the reaction Ir(MeCp)(chd)* → Ir(chd)* + (MeCp)* on Ir(211) precovered with 1.6 (MeCp) per nm², 1.82 nm² cell, chd: 1,3-cyclohexadiene / rev-vdW-DF2 (remark: this method missed its lab check on clean surfaces' barriers) / transition-state level on the energy profile, with the gas-phase reactant as zero: -2.63 eV / ΔETS relative to the clean surface (gas-phase reference for both): 1.42 eV
the reaction HCOOH* → CHOH* + O* on Ru(10-15) precovered with 1.8 acac per nm², 1.69 nm² cell, acac: acetylacetonate / optB88-vdW//rev-vdW-DF2 (remark: the same calculation in rev-vdW-DF2 missed its lab check on clean surfaces' barriers; the barrier may be far too high, as the path may not begin at the reactant's lowest pose; the barrier may be too low, as DFT didn't follow the whole path; any barrier to entering the layer is left out) / transition-state level on the energy profile, with the gas-phase reactant as zero: -0.66 eV
surface reaction Mo(acac)3(ads) → Mo(acac)2(ads) + acac(ads) on Mo(110) at an initial B coverage of 24.0 nm⁻², 1.75 nm² cell, acac: acetylacetonate / RPBE//rev-vdW-DF2 (remark: the search may have missed a lower arrangement of the layer; DFT didn't follow the whole path) / transition-state level on the energy profile, with the gas-phase reactant as zero: 0.93 eV
the reaction chd* → cyclo[CH2CHCHCHCHCH]* + H* on Rh(111) precovered with 3.0 PF3 per nm², 1.01 nm² cell, chd: 1,3-cyclohexadiene / RPBE//rev-vdW-DF2 (remark: any barrier to entering the layer is left out; the saddle is mainly another motion than the bond's breaking) / transition-state level on the energy profile, with the gas-phase reactant as zero: 0.34 eV